First-principles data

r2SCAN-L gives Ni₂AuGa [P4/mmm] an energy of formation of -0.2 eV per atom.